Calculated properties

monoclinic HfO2 [No. 14], substitutional Se impurity at the O site, O site surrounded by 4 Hf atoms averaging 2.20 Å away, m_tot(q = +6) = 0 μB, m_tot(q = +5) = 1 μB, q = +6 not in its ground-state configuration
functional: DD-r2SCAN
remark: it has rearranged away from the named sites; one charge is never the lowest (negative U); an unsure charge correction
mass-weighted displacement ΔQ between the charge states (+6/+5): 8.98 amu^½ Å
largest displacement of an atom between the charge states (+6/+5): 0.69 Å

diamond cubic Si [Fd-3m], Ge on Si's site next to interstitial H, net spin 0 μB at charge +1 and 1 μB at charge 0
functional: DD-r2SCAN
remark: one charge is never the lowest (negative U)
mass-weighted displacement ΔQ between the charge states (+1/0): 0.61 amu^½ Å
largest displacement of an atom between the charge states (+1/0): 0.04 Å

β-Si3N4, N monovacancy paired with a substitutional Ge impurity at the Si site, N site surrounded by 3 Si atoms averaging 1.73 Å away, m_tot(q = 0) = 1 μB, m_tot(q = -1) = 0 μB, q = -1 not in its ground-state configuration
functional: HSE
mass-weighted displacement ΔQ between the charge states (0/-1): 2.45 amu^½ Å
largest displacement of an atom between the charge states (0/-1): 0.24 Å